compound & space group & system & method & remark & result & lab value \\
\hline
Sr$_{3}$MgIn$_{2}$ & P4/mmm & - & rev-vdW-DF2 & doubtful: it includes the strain energy of another functional's geometry & enthalpy of formation -0.36 eV per atom & - \\
HfPd & P4/nmm & - & r2SCAN+SOC & doubtful & average band velocity magnitude at E$_{F}$ 2.662 10⁵ m/s & - \\
Pd$_{2}$NiSn$_{4}$ & R$\bar{3}$m & - & optB86b-vdW & - & computed bandgap 0.00 eV & - \\
BeCd4Se5 & I-4 & - & PET-OMat-S+D3(BJ) (machine-learned potential) & - & elastic tensor component C$_{44}$ 26.86 GPa; ν (Hill average) 0.342; longitudinal wave speed c$_{L}$ in a polycrystal 3.815 km/s; v$_{t}$ (polycrystal) 1.868 km/s; θ$_{D}$ from elastic constants 211.7 K & - \\
BaSnV2O8 & P-3m1 & - & r2SCAN+rVV10 & doubtful & direction-averaged hole mass m$_{h}$ (harmonic mean) 2.036 mₑ & - \\
WNi$_{4}$ & I4/mmm & - & LAK & - & magnetic moment per atom 0.58 μB/atom & - \\
CaPdGa$_{2}$Ge & I4mm & - & PET-OMat-S (machine-learned potential) & - & elastic tensor component C$_{44}$ 29.70 GPa; ν (Hill average) 0.338; longitudinal wave speed c$_{L}$ in a polycrystal 4.148 km/s; v$_{t}$ (polycrystal) 2.053 km/s; θ$_{D}$ from elastic constants 253.4 K & - \\
Ca$_{4}$AuCu & I422 & biaxially strained by -1% in the (001) plane & LDA & - & computed bandgap 0.00 eV & - \\
MgCdZn2S4 & I-42m & -1.5% uniaxial strain along [110] & DD-PBE0 & - & computed bandgap 3.48 eV & - \\
Rb$_{3}$BAs$_{2}$ & C2/c & sheared by +3.6% between the [001] and [010] axes & B3PW91 & - & computed bandgap 2.49 eV & - \\
Ti2TaVC4 & P2/m & - & GGA-PBEsol & - & θ$_{D}$ from elastic constants 804.1 K & - \\
Ag$_{2}$SnPbBr$_{6}$ & Cm & +2% equibiaxial strain in (001), other strain components zero & HSE & - & computed minimum direct band gap 3.745 eV & - \\
In2HfN3 & P-3m1 & - & mTASK & - & DOS within ~0.2 eV of E$_{F}$ 0.268 states/eV per atom & - \\
Cd5S3Te2 & R3m & - & Stillinger-Weber (force field) & - & Voigt–Reuss–Hill shear modulus 27.92 GPa; Hill-averaged Young's modulus 70.79 GPa; elastic tensor component C$_{11}$ 86.51 GPa; elastic tensor component C$_{12}$ 31.19 GPa; elastic tensor component C$_{13}$ 30.85 GPa; elastic tensor component C$_{33}$ 99.67 GPa & - \\
wurtzite ZnS & P63mc & - & mBJ & - & computed minimum direct band gap 3.806 eV & band gap 3.91 eV (2H, 2 K, gap at Gamma) \\
GeBiTe$_{3}$ & R$\bar{3}$ & uniaxial [1$\bar{1}$00] strain of +3% & HSE06+D3(BJ) & - & computed minimum direct band gap 0.535 eV; E$_{strain}$ 4.027 meV per atom; uniaxial stress (tension positive) 1.367 GPa & - \\
D022 VAl$_{3}$ & - & uniaxial [100] strain of +1.6% & r²SCAN & - & c-axis lattice parameter 8.228 Å; calculated density 3.760 g/cm3; mean distance to the closest neighbouring atom 2.661 Å; minimum distance from Al to its nearest neighbors 2.661 Å; distance from Al to its farthest first-shell neighbor 2.808 Å; average transverse strain -0.377 % & unstrained VAl3 (tetragonal, I4/mmm): a = 3.78, c = 8.322 Å \\
BaCa$_{3}$ZnTe$_{5}$ & Cm & - & HSE & - & electron effective mass 0.89 mₑ & - \\
HfWS2Se2 & C2/m & - & r2SCAN+rVV10 & without LO-TO splitting & highest Γ-point phonon frequency 334 cm^-1 & - \\
rhombohedral perovskite KNbO$_{3}$ & - & sheared by +4.5% between the [11$\bar{2}$0] and [1$\bar{1}$00] axes & optB86b-vdW & - & computed minimum direct band gap 2.567 eV & - \\
Na$_{4}$Hg$_{4}$TeSe$_{3}$ & Cm & - & r2SCAN+rVV10 & - & electron effective mass 0.44 mₑ & - \\
AgPt$_{3}$Cu$_{2}$Al$_{2}$ & Fmmm & - & PET-MAD-S 1.6 (machine-learned potential) & doubtful: the cell and its end members may not have kept one structure & mixing enthalpy with respect to P4/mmm Pt$_{2}$CuAl and P4/mmm Ag$_{2}$CuAl -2.173 meV per atom & - \\
Hf2V3Co & R-3m & +2% uniaxial strain along [11-20], other dimensions held & r²SCAN & - & lowest optical-branch frequency at the BZ center (negative for an imaginary mode) 94.72 cm^-1 & - \\
Ba$_{2}$ScBiO$_{6}$ & R$\bar{3}$ & biaxially strained by +1% in the (0001) plane & HSE & - & computed bandgap 3.54 eV & - \\
LiZnSbO$_{4}$ & I$\bar{4}$ & - & GGA-PBEsol & - & lowest optical-branch frequency at the BZ center (negative for an imaginary mode) 137.1 cm^-1; average high-frequency dielectric constant 3.640; polarization-averaged long-wavelength refractive index 1.908 & - \\
CaZrPbO$_{5}$ & P$\bar{1}$ & - & GGA-PBEsol & - & static dielectric constant ε$_{0}$ 34.7 & - \\
BeCdSe$_{2}$ & Cm & at p = 0.5 GPa & HSE12 & - & computed minimum direct band gap 2.796 eV & - \\
SnSi$_{5}$ & Imm2 & - & GGA-PBEsol & - & V/N 22.1 A^3/atom & - \\
Sc$_{2}$GaN$_{3}$ & C2/m & - & HSE & - & computed minimum direct band gap 2.159 eV & - \\
alpha-Ti & P6$_{3}$/mmc & uniaxial [0001] strain of +1% & LDA & - & DOS within ~0.2 eV of E$_{F}$ 1.140 states/eV per atom; average band velocity magnitude at E$_{F}$ 2.695 10⁵ m/s; E$_{strain}$ 0.862 meV per atom; uniaxial stress (tension positive) 1.427 GPa & - \\
TiIrZn$_{2}$ & F$\bar{4}$3m & - & HSE12 & - & computed bandgap 0.00 eV & - \\
Ba$_{2}$ZrTiN$_{4}$ & P4mm & biaxially strained by -1.2% in the (001) plane & GGA-PBEsol & - & computed minimum direct band gap 0.725 eV & - \\